DFT results

We ran ωB97M-V/SMD//B3LYP-D4 with no outer waters on the aqueous equilibrium [Al(H2O)6]³⁺ + C10H12N2O8⁴⁻ ⇌ [Al(C10H12N2O8)]⁻ + 6 H2O (ligand, in any protonation state: ethylenediaminetetraacetate) (remark: this method missed its lab check; the method's mean absolute error on like measurements is 8.1 log units) and found that its log10 of the association constant at 25 °C is 66.4 and its ΔG°_rxn(25 °C) is -378.9 kJ/mol. When the reaction [Pd(NH3)2(H2O)2]²⁺ + NH3 ⇌ [Pd(NH3)3(H2O)]²⁺ + H2O in aqueous solution is calculated with ωB97M-V/SMD//B3LYP-D4 with no outer waters (remark: this method missed its lab check; the method's mean absolute error on like measurements is 8.1 log units), the log10 of the association constant at 25 °C is 11.4 and the ΔG°_rxn(25 °C) is -64.9 kJ/mol. When [In(H2O)6]³⁺(aq) + C5H7O2⁻(aq) ⇌ [In(C5H7O2)(H2O)4]²⁺(aq) + 2 H2O (ligand, in any protonation state: acetylacetonate) is calculated with r2SCAN-D4/SMD//B3LYP-D4 with 12 explicit outer waters (remark: the same calculation in ωB97M-V/SMD missed its lab check; the method's mean absolute error on like measurements is 1.9 log units), the log10 of the association constant at 25 °C is 11.5. When the reaction [Ga(H2O)6]³⁺ + C6H4O2²⁻ ⇌ [Ga(C6H4O2)(H2O)4]⁺ + 2 H2O in aqueous solution (ligand, in any protonation state: catecholate) is calculated with ωB97M-V/SMD//B3LYP-D4 with 12 explicit outer waters plus a DLPNO-CCSD(T) correction found without them (remark: the same calculation in ωB97M-V/SMD missed its lab check; the method's mean absolute error on like measurements is 2.3 log units), the log10 of the association constant at 25 °C is 24.1. We ran ωB97M-V/SMD//B3LYP-D4 with 12 explicit outer waters on the aqueous-phase ligand exchange [Ni(H2O)6]²⁺ + CH3O3S⁻ → [Ni(CH3O3S)(H2O)5]⁺ + H2O (ligand, in any protonation state: methanesulfonate) (remark: this method missed its lab check; the method's mean absolute error on like measurements is 1.8 log units) and found that its log10 of the association constant at 25 °C is 3.0 and its ΔG°_rxn(25 °C) is -17.1 kJ/mol. When the aqueous-phase complex formation step [NiF(H2O)5]⁺ + F⁻ ⇄ [NiF2(H2O)4] + H2O is calculated with ωB97M-V/C-PCM//B3LYP-D4 with no outer waters (remark: the same calculation in ωB97M-V/SMD missed its lab check), the log10 of the association constant at 25 °C is 10.9. When the complexation equilibrium [Ni(C6H4O2)(H2O)4](aq) + C6H4O2²⁻(aq) ⇌ [Ni(C6H4O2)2(H2O)2]²⁻(aq) + 2 H2O (ligand, in any protonation state: catecholate) is calculated with LC-ωPBE-D3(BJ)/SMD//B3LYP-D4 with no outer waters (remark: the same calculation in ωB97M-V/SMD missed its lab check; the method's mean absolute error on like measurements is 8.8 log units; a structure keeps a stray imaginary mode), the log10 of the association constant at 25 °C is 16.6. When the reaction [Cu(H2O)6]²⁺ + C2H4N4 ⇌ [Cu(C2H4N4)(H2O)5]²⁺ + H2O in aqueous solution (ligand, in any protonation state: 3-amino-1,2,4-triazole) is calculated with ωB97M-V/SMD//B3LYP-D4 with no outer waters (remark: this method missed its lab check; the method's mean absolute error on like measurements is 8.1 log units), the log10 of the association constant at 25 °C is 5.2 and the ΔG°_rxn(25 °C) is -29.9 kJ/mol. When the aqueous-phase displacement of H2O from the [VF(H2O)5]²⁺ ion by F⁻ to form [VF2(H2O)4]⁺ is calculated with ωB97M-V/SMD//B3LYP-D4 with 12 explicit outer waters (remark: this method missed its lab check; the method's mean absolute error on like measurements is 1.8 log units), the log10 of the association constant at 25 °C is 5.7 and the ΔG°_rxn(25 °C) is -32.6 kJ/mol. We ran r2SCAN-D4/SMD//B3LYP-D4 with 12 explicit outer waters on the aqueous-phase ligand exchange equilibrium [Ru(H2O)6]³⁺ + CH4N2S ⇄ [Ru(CH4N2S)(H2O)5]³⁺ + H2O (ligand, in any protonation state: thiourea) (remark: the same calculation in ωB97M-V/SMD missed its lab check; the method's mean absolute error on like measurements is 1.9 log units; a structure keeps a stray imaginary mode) and found that its log10 of the association constant at 25 °C is 7.3. We ran LC-ωPBE-D3(BJ)/SMD//B3LYP-D4 with no outer waters on the aqueous-phase displacement of H2O from the [InF(H2O)5]²⁺ ion by F⁻ to form [InF2(H2O)4]⁺ (remark: the same calculation in ωB97M-V/SMD missed its lab check; the method's mean absolute error on like measurements is 8.8 log units; a structure keeps a stray imaginary mode) and found that its log10 of the association constant at 25 °C is 17.4. We ran r2SCAN-D4/SMD//B3LYP-D4 with no outer waters on the aqueous equilibrium [Sr(H2O)9]²⁺ + C6H4O2²⁻ ⇌ [Sr(C6H4O2)(H2O)6] + 3 H2O (ligand, in any protonation state: catecholate) (remark: the same calculation in ωB97M-V/SMD missed its lab check; the method's mean absolute error on like measurements is 8.8 log units) and found that its log10 of the association constant at 25 °C is 13.1. We ran PBE0-D3(BJ)/SMD//B3LYP-D4 with no outer waters on the aqueous equilibrium [Au(H2O)2]⁺ + C3H4N2 ⇌ [Au(C3H4N2)(H2O)]⁺ + H2O (ligand, in any protonation state: pyrazole) (remark: the same calculation in ωB97M-V/SMD missed its lab check; the method's mean absolute error on like measurements is 8.8 log units) and found that its log10 of the association constant at 25 °C is 12.4. We ran ωB97M-V/SMD//B3LYP-D4 with no outer waters on aqueous-phase ligand substitution ([Ag(H2O)5]⁺ + NH2OH → [Ag(NH2OH)(H2O)3]⁺ + 2 H2O) (ligand, in any protonation state: hydroxylamine) (remark: this method missed its lab check; the method's mean absolute error on like measurements is 8.1 log units; a structure keeps a stray imaginary mode) and found that its log10 of the association constant at 25 °C is 4.7 and its ΔG°_rxn(25 °C) is -27.0 kJ/mol. We ran PBE0-D3(BJ)/SMD//B3LYP-D4 with 12 explicit outer waters on the binding of F⁻ to [MnF4(H2O)2]⁻ in water to give [MnF5(H2O)]²⁻ and H2O (remark: the same calculation in ωB97M-V/SMD missed its lab check; the method's mean absolute error on like measurements is 2.2 log units) and found that its log10 of the association constant at 25 °C is -0.9. We ran ωB97M-V/SMD//B3LYP-D4 with 12 explicit outer waters on the aqueous equilibrium [IrCl(H2O)5]²⁺ + Cl⁻ ⇌ [IrCl2(H2O)4]⁺ + H2O (remark: this method missed its lab check; the method's mean absolute error on like measurements is 1.8 log units) and found that its log10 of the association constant at 25 °C is 0.3 and its ΔG°_rxn(25 °C) is -1.8 kJ/mol. When the aqueous equilibrium [Cu(H2O)6]²⁺ + C5H7O2⁻ ⇌ [Cu(C5H7O2)(H2O)4]⁺ + 2 H2O (ligand, in any protonation state: acetylacetonate) is calculated with LC-ωPBE-D3(BJ)/SMD//B3LYP-D4 with no outer waters (remark: the same calculation in ωB97M-V/SMD missed its lab check; the method's mean absolute error on like measurements is 8.8 log units), the log10 of the association constant at 25 °C is 21.6. When [Ga(H2O)6]³⁺ + C2H3O2⁻ ⇌ [Ga(C2H3O2)(H2O)5]²⁺ + H2O in water (ligand, in any protonation state: acetate) is calculated with r2SCAN-D4/SMD//B3LYP-D4 with no outer waters (remark: the same calculation in ωB97M-V/SMD missed its lab check; the method's mean absolute error on like measurements is 8.8 log units), the log10 of the association constant at 25 °C is 15.3. When the reaction [Sr(H2O)9]²⁺ + Cl⁻ ⇌ [SrCl(H2O)7]⁺ + 2 H2O in aqueous solution is calculated with r2SCAN-D4/SMD//B3LYP-D4 with no outer waters (remark: the same calculation in ωB97M-V/SMD missed its lab check; the method's mean absolute error on like measurements is 8.8 log units), the log10 of the association constant at 25 °C is 4.5. When the aqueous equilibrium [Mg(H2O)6]²⁺ + NH2OH ⇌ [Mg(NH2OH)(H2O)5]²⁺ + H2O (ligand, in any protonation state: hydroxylamine) is calculated with r2SCAN-D4/SMD//B3LYP-D4 with 12 explicit outer waters (remark: the same calculation in ωB97M-V/SMD missed its lab check; the method's mean absolute error on like measurements is 1.9 log units), the log10 of the association constant at 25 °C is 0.0. When [Y(H2O)8]³⁺ + H2PO4⁻ ⇌ [Y(H2PO4)(H2O)7]²⁺ + H2O in water (ligand, in any protonation state: phosphate) is calculated with PBE0-D3(BJ)/SMD//B3LYP-D4 with 12 explicit outer waters (remark: the same calculation in ωB97M-V/SMD missed its lab check; the method's mean absolute error on like measurements is 2.2 log units), the log10 of the association constant at 25 °C is 3.9. When the aqueous complexation reaction [CeCl(H2O)7]³⁺ + Cl⁻ = [CeCl2(H2O)6]²⁺ + H2O is calculated with r2SCAN-D4/SMD//B3LYP-D4 with 12 explicit outer waters (remark: the same calculation in ωB97M-V/SMD missed its lab check; the method's mean absolute error on like measurements is 1.9 log units), the log10 of the association constant at 25 °C is -0.4. We ran PBE0-D3(BJ)/SMD//B3LYP-D4 with 12 explicit outer waters on the aqueous equilibrium [Ni(H2O)6]²⁺ + C6H5O3⁻ ⇌ [Ni(C6H5O3)(H2O)4]⁺ + 2 H2O (ligand, in any protonation state: maltolate) (remark: the same calculation in ωB97M-V/SMD missed its lab check; the method's mean absolute error on like measurements is 2.2 log units) and found that its log10 of the association constant at 25 °C is 10.4. We ran ωB97M-V/SMD//B3LYP-D4 with no outer waters on the aqueous-phase ligand exchange equilibrium [Fe(H2O)6]³⁺ + C2H3N ⇄ [Fe(C2H3N)(H2O)5]³⁺ + H2O (ligand, in any protonation state: acetonitrile) (remark: this method missed its lab check; the method's mean absolute error on like measurements is 8.1 log units) and found that its log10 of the association constant at 25 °C is -1.7 and its ΔG°_rxn(25 °C) is 9.6 kJ/mol.